## cyclo[CH2CH2CH2CHCHCH] adsorbed on N/Ti-terminated TiN(100)
rev-vdW-DF2 results
closest C(ads)–Ti(surf) contact: 2.46 Å
max. C-C bond length (adsorbate): 1.53 Å

## SiMe3(NHSiMe3) adsorbed on bare C54-TiSi2(001), coverage 0.64 per nm², intact
r2SCAN+rVV10 results
remark: the thin slab distorts; the surface is metastable, as it has a lower form; a bond of the surface opens
shortest bond length between an C atom of the adsorbate and an Ti atom of the surface: 2.55 Å
shortest bond length between an H atom of the adsorbate and an Ti atom of the surface: 2.20 Å
largest change in Si-C bond length on adsorption: 0.025 Å
largest change in C-H bond length on adsorption: 0.014 Å